Within MS2, BaPbZr2O6 [Pmm2] is found to have a calculated E_gap of 3.66 eV. Within PET-MAD-S 1.6 (machine-learned potential), SnSiGe2 [I-42d] is found to have a V/N of 24.7 Å^3/atom. Within PET-OMAD-S (machine-learned potential), CdHgTe2 [Pmc21] ([100] axis strained uniaxially by +2.4%) is found to have a V/N of 34.6 Å^3/atom. cubic perovskite CsPbBr3 (under an applied pressure of 0.5 GPa) was studied in PBE+D3, where its electron effective mass m* equals 0.19 m₀. L12 AuAg3 [Pm-3m] was studied in rSCAN, where its V/N equals 17.3 Å^3/atom. Within AM05, PbFe2SnO6 [Fm-3m] is found to have a calculated E_gap of 0.00 eV. Within GGA-PBE, GaAlBN3 [P3m1] (at 1.5 GPa) is found to have a calculated lowest direct band-gap energy E_dir of 3.233 eV. Within GGA-PBEsol, La2NiO4 [I4/mmm] is found to have a density ρ of 6.866 g/cm^3, an avg. NN distance r_NN of 2.179 Å, a lattice parameter a of 3.919 Å, a lattice constant c of 12.61 Å and an average nearest-neighbor distance at the 4-coordinate Ni site of 1.960 Å. As measured, it has a = 3.855, c = 12.652 Å (K2MgF4 type). As measured, La2NiO4 (Fmmm) has a density of 7.02 g/cm³ (powder, 298 K, from literature cell parameters, X-ray density).